clean Pt(111) compared with amorphous HfO2 with an OH density of 6.7 nm⁻², initial uptake of tetrakis(dimethylamido)hafnium after the inhibitor butanethiol (100 Pa; a full layer wherever it stays), precursor at 10 Pa / transition-state theory on optB88-vdW//r2SCAN+rVV10 (no better than guessing on published processes) (remark: r2SCAN+rVV10 missed its lab check on sticking probabilities; first steps on ideal surfaces, not a film's selectivity; one patch of a glass that a learned potential made; the limits are for a further step that takes 1 s or no time; this approach missed its lab check on selectivity; uptake on HfO2 may be too low; uptake on Pt(111) is rough) / lower bound on the orders of magnitude by which uptake is faster on Pt(111) than on HfO2 at 150 °C -29.0 / lower bound on the orders of magnitude by which uptake is faster on Pt(111) than on HfO2 at 250 °C -25.4 / lower bound on the orders of magnitude by which uptake is faster on Pt(111) than on HfO2 at 350 °C -22.9 / upper limit of log10(R_Pt(111)/R_HfO2) for uptake at 150 °C -25.6 / upper limit of log10(R_Pt(111)/R_HfO2) for uptake at 250 °C -20.5 / upper limit of log10(R_Pt(111)/R_HfO2) for uptake at 350 °C -17.0